Simulation summary

formula	symmetry	case	method	remark	highest zone-center phonon [cm-1]
orthorhombic scandium silver hafnium selenide (ScAgHfSe4)	Imma	-	PET-OMat-S (machine-learned potential)	without LO-TO splitting	257
orthorhombic Co-Pt-Ni compound Co2PtNi	Pmmm	-	DFT (PBEsol)	without LO-TO splitting	255
cubic manganese titanium fluoride (MnTiF6)	Fm-3m	-	DFT (PBEsol)	without LO-TO splitting	620
orthorhombic C3H5P3O8	Cmc21	-	SevenNet-l3i5+D3(BJ) (machine-learned potential)	without LO-TO splitting	3157
tetragonal ClLa2O4Sm	P4/mmm	-	SevenNet-l3i5 (machine-learned potential)	without LO-TO splitting	520
triclinic Ag2AlGaSe6Zn2	P1	-	PET-OMAD-S+D3(BJ) (machine-learned potential)	without LO-TO splitting	386
Al3N2As	I-4m2	-1.5% biaxial strain in the (001) plane	PET-OMAD-S (machine-learned potential)	without LO-TO splitting	611
triclinic C30H36Br2N2S4	P-1	-	rVV10	without LO-TO splitting	3120
rhombohedral scandium uranium oxide (Sc6UO12)	R-3	-	DFT (PBEsol)	without LO-TO splitting	749
tetragonal Pt-Ni-Cu-Ga compound Pt4NiCuGa2	P4/mmm	-	HSE06 hybrid DFT	without LO-TO splitting	232
monoclinic yttrium copper sulfide (YCuS2)	C2/m	-	DFT (PBEsol)	without LO-TO splitting	338
orthorhombic Zr-Nb-W compound ZrNbW	Imma	-	PET-OMAD-S (machine-learned potential)	without LO-TO splitting	285
orthorhombic barium titanium arsenide (BaTiAs2)	Cmcm	-	MACE-MPA-0+D3(BJ) (machine-learned potential)	without LO-TO splitting	289
orthorhombic Ta-Mn-Fe-Al compound Ta2Mn2FeAl	Cmcm	-	PET-OMat-S (machine-learned potential)	without LO-TO splitting	436
Cd3Be2STe4	Cm	-	DFT (PBEsol)	without LO-TO splitting	539
tetragonal Mn-Fe compound Mn4Fe	I4/m	-	MEAM (force field)	doubtful: it relaxed to a cell whose proportions differ from the given one's by over 8%; without LO-TO splitting	230
trigonal iron rhodium germanide (Fe2Rh3Ge)	P-3m1	-	SevenNet-l3i5 (machine-learned potential)	without LO-TO splitting	232
triclinic C10H6S2	P-1	at a pressure of 2 GPa	rVV10	without LO-TO splitting	3187
orthorhombic potassium barium iridium oxide (K2BaIrO5)	Immm	-	MACE-MPA-0 (machine-learned potential)	without LO-TO splitting	594
monoclinic Hf-Zn-Ga compound Hf4Zn2Ga5	P2/m	-	SevenNet-l3i5 (machine-learned potential)	without LO-TO splitting	244
Co2AlInO8	P-1	-	PET-OMat-S (machine-learned potential)	without LO-TO splitting	666
Ti6AlGa2N3	C2/m	-	PET-MAD-S 1.6 (machine-learned potential)	without LO-TO splitting	598
tetragonal V-Pt compound VPt5	P4/mmm	-	r2SCAN meta-GGA	without LO-TO splitting	287
YPt2Ge2	P4/nmm	at 12 GPa	r2SCAN meta-GGA	without LO-TO splitting	299